Calculated properties

scandium tantalum nitride ScTaN [P4/nmm], (001) slab, slab: large; RPBE; adsorption energy of CO calculated with the RPBE functional: -0.43 eV
rhodium tin antimonide RhSnSb [F$\bar{4}$3m], (111) slab; RPBE; adsorption energy of CO calculated with the RPBE functional: -0.75 eV
Hf$_{2}$Zr$_{2}$C$_{2}$O$_{2}$N (0001) [R$\bar{3}$m], slab: large; RPBE (remark: relaxed again to a c axis 22% longer than its try's); adsorption energy of CO calculated with the RPBE functional: -0.01 eV
OsIrZnAl2 [I4mm], (001) surface; RPBE; adsorption energy of CO calculated with the RPBE functional: -0.60 eV
zinc hafnium sulfide ZnHf$_{4}$S$_{8}$ [F$\bar{4}$3m], (100) slab; RPBE; adsorption energy of CO calculated with the RPBE functional: -0.35 eV
Sn$_{2}$SbTe (0001) [R3m]; RPBE; adsorption energy of CO calculated with the RPBE functional: -0.02 eV; adsorption energy of COOH calculated with the RPBE functional: 0.01 eV; E$_{ads}$(CO) − E$_{ads}$(COOH) (RPBE): -0.03 eV
Rh$_{2}$TiSn intermetallic [I4/mmm], (112) slab; RPBE; adsorption energy of CO calculated with the RPBE functional: -1.19 eV
molybdenum carbide Mo$_{3}$C [P4/nmm], (001) slab, slab: large; RPBE; adsorption energy of CO calculated with the RPBE functional: -1.01 eV
Ru$_{3}$Al intermetallic [P6$_{3}$/mmc], (0001) slab, slab: large; RPBE; adsorption energy of CO calculated with the RPBE functional: -1.82 eV
zirconium aluminum carbide Zr$_{6}$AlC$_{4}$ [Cmcm], (001) slab; RPBE; adsorption energy of CO calculated with the RPBE functional: -1.91 eV
thorium molybdenum selenide ThMo$_{6}$Se$_{8}$ [R$\bar{3}$], (11$\bar{2}$0) slab; RPBE; adsorption energy of CO calculated with the RPBE functional: -1.04 eV
tin antimonide Sn$_{5}$Sb$_{6}$ [R$\bar{3}$m], (0001) slab; RPBE; adsorption energy of CO calculated with the RPBE functional: -0.01 eV; adsorption energy of COOH calculated with the RPBE functional: -0.13 eV; E$_{ads}$(CO) − E$_{ads}$(COOH) (RPBE): 0.12 eV
copper zinc aluminum sulfide CuZn$_{2}$AlS$_{4}$ [I$\bar{4}$2m], slab: large; RPBE; adsorption energy of CO calculated with the RPBE functional: -0.63 eV
chalcopyrite MgGeSb$_{2}$; RPBE; adsorption energy of CO calculated with the RPBE functional: -0.27 eV
Li3Hf9N11 [P63mc], (0001) surface; RPBE; adsorption energy of CO calculated with the RPBE functional: -0.38 eV
TiRh$_{3}$Ga$_{2}$ intermetallic [Cmmm], (100) slab; RPBE; adsorption energy of CO calculated with the RPBE functional: -1.28 eV
NiAs-type PtSb (10$\bar{1}$0); RPBE; adsorption energy of CO calculated with the RPBE functional: -0.51 eV
calcium zirconium oxide Ca$_{2}$ZrO$_{4}$ [Pbam], (111) slab; RPBE; adsorption energy of CO calculated with the RPBE functional: -0.41 eV; adsorption energy of H$_{2}$O calculated with the RPBE functional: -0.63 eV; E$_{ads}$(CO) − E$_{ads}$(H$_{2}$O) (RPBE): 0.22 eV